Computed values

Q: What does transition-state theory on r²SCAN+rVV10 give for the reaction [C4H6O2]H* + RuO4 → [C4H6O2]ORuO2(OH)* at a full inhibitor layer of butanoic acid (bound by nPrCOOH → C4H7O2* + ½ H2; 6.3 per nm²), less one molecule per cell, on bare Ru(0001) slab (surface cell area 1.57 nm², p = 10 Pa) (remark: not checked against measurements; an unconfirmed saddle; the adsorbed precursor is ionized, so this holds only at about one per cell; with estimated vibrations)?
A: The log10 of the prefactor of the reaction from the adsorbed state in s⁻¹ at 250 °C is 10.9 and the log10 of the first-order rate constant for reaction of the adsorbed species, in s⁻¹, at 250 °C is -3.9.

Q: What does transition-state theory on r²SCAN+rVV10 give for the reaction [C4H7O]* + MoCl5 → Cl* + [C4H7O]MoCl4* at a full inhibitor layer of butanal (bound by butanal → C4H7O* + ½ H2; 6.1 per nm²), less one molecule per cell, on bare Co(0001) slab (surface cell area 1.47 nm², p = 10 Pa) (remark: not checked against measurements; from a constrained structure, not a true saddle; the adsorbed precursor is ionized, so this holds only at about one per cell; the reference layer relaxed to a lower form; the top may be a constrained point on the way into the layer; with estimated vibrations)?
A: The log10 of the prefactor of the reaction from the adsorbed state in s⁻¹ at 400 °C is 12.2 and the log10 of the first-order rate constant for reaction of the adsorbed species, in s⁻¹, at 400 °C is 8.8.

Q: What does transition-state theory on r²SCAN+rVV10 give for the reaction C5H13O2Si* + H2 → C5H14O2Si + H* at a full inhibitor layer of trimethoxy(propyl)silane (bound by Si(nPr)(OMe)3 + H* → SiC5H13O2* + CH4O; 2.0 per nm²) on amorphous WO3 with an OH density of 4.1 nm⁻², as a model of native W oxide (surface cell area 1.46 nm², p = 10 Pa) (remark: this method missed its lab check on layers' densities and losses; one patch of a glass that a learned potential made; the saddle covers only part of the step; with estimated vibrations)?
A: The log10 of the prefactor of the reaction from the adsorbed state in s⁻¹ at 250 °C is 10.0 and the log10 of the first-order rate constant for reaction of the adsorbed species, in s⁻¹, at 250 °C is -13.4.

Task: estimate the transition-state theory on r²SCAN+rVV10 result for the reaction [C4H9S]* + Hf(MeCp)2Me2 → Me* + [C4H9S]Hf(MeCp)2Me (Hf(MeCp)2Me2 = dimethylbis(methylcyclopentadienyl)hafnium) at a full inhibitor layer of butanethiol (bound by BuSH → C4H9S* + ½ H2; 6.1 per nm²), less one molecule per cell, on bare W(110) (1.48 nm² cell, gas at 10 Pa) (remark: not checked against measurements; from a constrained structure, not a true saddle; the reference layer relaxed to a lower form; with estimated vibrations).
Answer: log10 of the prefactor of the reaction from the adsorbed state in s⁻¹ at 250 °C 11.3 and log10 of the first-order rate constant for reaction of the adsorbed species, in s⁻¹, at 250 °C -39.9

Task: estimate the transition-state theory on r²SCAN+rVV10 result for the reaction ZrCp(NMe2)3 → Zr(NMe2)3* + C5H5* (ZrCp(NMe2)3 = (cyclopentadienyl)tris(dimethylamido)zirconium) on bare TiN(100) slab (surface cell area 1.16 nm², p = 10 Pa) (remark: this method missed its lab check on sticking probabilities; crowded by its periodic images; from a constrained structure, not a true saddle; with estimated vibrations).
Answer: log10 of the prefactor of the reaction from the adsorbed state in s⁻¹ at 250 °C 12.4 and log10 of the first-order rate constant for reaction of the adsorbed species, in s⁻¹, at 250 °C 1.1

Task: estimate the transition-state theory on r²SCAN+rVV10 result for the reaction Co(CO)3(NO) → Co(CO)3* + NO* at a full inhibitor layer of aniline (bound by aniline → C6H6N* + ½ H2; 5.4 per nm²), less one molecule per cell, on bare Cu(111) slab (surface cell area 1.48 nm², p = 10 Pa) (remark: not checked against measurements; from a constrained structure, not a true saddle; the top may be a constrained point on the way into the layer; with estimated vibrations).
Answer: log10 of the prefactor of the reaction from the adsorbed state in s⁻¹ at 250 °C 12.1 and log10 of the first-order rate constant for reaction of the adsorbed species, in s⁻¹, at 250 °C 2.2

Q: What does transition-state theory on r²SCAN+rVV10 give for the reaction Ge-H* + MoOCl4 → Ge-Cl* + MoHOCl3 on OH/H-terminated Si0.5Ge0.5(100) (Si-OH and Ge-H on every dimer, alternating from side to side along the row) (surface cell area 1.22 nm², p = 10 Pa) (remark: this method missed its lab check on sticking probabilities; an electron probably moves on adsorption; one random arrangement of the alloy; with estimated vibrations)?
A: The log10 of the prefactor of the reaction from the adsorbed state in s⁻¹ at 250 °C is 11.9 and the log10 of the first-order rate constant for reaction of the adsorbed species, in s⁻¹, at 250 °C is 1.5.

Task: estimate the transition-state theory on r²SCAN+rVV10 result for the reaction Ru(tmm)(CO)3 → Ru(tmm)(CO)2* + CO (Ru(tmm)(CO)3 = tricarbonyl(trimethylenemethane)ruthenium) at a full inhibitor layer of aniline (bound by aniline + OH* → C6H6N* + H2O; 4.3 per nm²), less one molecule per cell, on a-InGaZnO4 (6.9 OH/nm²) (surface cell area 1.16 nm², p = 10 Pa) (remark: not checked against measurements; a higher saddle may lie on the way; one patch of a glass that a learned potential made; the slab has a lower form; with estimated vibrations).
Answer: log10 of the prefactor of the reaction from the adsorbed state in s⁻¹ at 250 °C 13.1 and log10 of the first-order rate constant for reaction of the adsorbed species, in s⁻¹, at 250 °C -16.3

Q: What does transition-state theory on r²SCAN+rVV10 give for the reaction Mo(PhEt)2 → Mo(PhEt)* + PhEt (Mo(PhEt)2 = bis(ethylbenzene)molybdenum) on (101) surface of α-cristobalite SiO2 with 4.9 single Si-OH groups per nm² (surface cell area 1.63 nm², p = 10 Pa) (remark: this method missed its lab check on sticking probabilities; a lower path may exist; the products lie above the transition state)?
A: The log10 of the prefactor of the reaction from the adsorbed state in s⁻¹ at 250 °C is 12.5 and the log10 of the first-order rate constant for reaction of the adsorbed species, in s⁻¹, at 250 °C is -10.9.

Task: estimate the transition-state theory on r²SCAN+rVV10 result for the reaction [C5H14NSi]* + MoO2Cl2 → Cl* + [C5H14NSi]MoO2Cl* at a full inhibitor layer of (dimethylamino)trimethylsilane (bound by SiMe3(NMe2) → SiC5H14N* + ½ H2; 1.9 per nm²) on bare Ir(111) slab (surface cell area 1.59 nm², p = 10 Pa) (remark: not checked against measurements; an unconfirmed saddle; with estimated vibrations).
Answer: log10 of the prefactor of the reaction from the adsorbed state in s⁻¹ at 400 °C 13.2 and log10 of the first-order rate constant for reaction of the adsorbed species, in s⁻¹, at 400 °C 3.7

Task: estimate the transition-state theory on r²SCAN+rVV10 result for the reaction Mo(PhEt)(PhEt·H)* + H2 → Mo(PhEt·H)(H2)* + PhEt (with the co-reactant's H-H bond parted) on β-Si3N4(0001) with 6.0 OH and 6.0 NH per nm², carrying the product of O-H* + Mo(PhEt)2 → O-Mo(PhEt)(PhEt·H)* (surface cell area 1.50 nm², p = 10 Pa) (remark: not checked against measurements; a lower path may exist; from a constrained structure, not a true saddle; the products lie above the transition state; the reference surface relaxed to a lower form; the slab has a lower form; the surface rearranged as it relaxed; with estimated vibrations).
Answer: log10 of the prefactor of the reaction from the adsorbed state in s⁻¹ at 250 °C 10.8 and log10 of the first-order rate constant for reaction of the adsorbed species, in s⁻¹, at 250 °C 0.4

Q: What does transition-state theory on r²SCAN+rVV10 give for the reaction HfCl4 → HfCl3* + Cl* at a full inhibitor layer of aniline (bound by aniline → aniline*; 3.3 per nm²), less one molecule per cell, on amorphous HfO2 with 6.7 F per nm² (1.19 nm² cell, gas at 10 Pa) (remark: not checked against measurements; a lower path may exist; from a constrained structure, not a true saddle; one patch of a glass that a learned potential made; the rate leaves out the wait in a deeper state, so may be far too fast; the slab has a lower form; the top may be a constrained point on the way into the layer; the top of the way in, as none of the reaction's own was located; with estimated vibrations)?
A: The log10 of the prefactor of the reaction from the adsorbed state in s⁻¹ at 250 °C is 13.1 and the log10 of the first-order rate constant for reaction of the adsorbed species, in s⁻¹, at 250 °C is 6.3.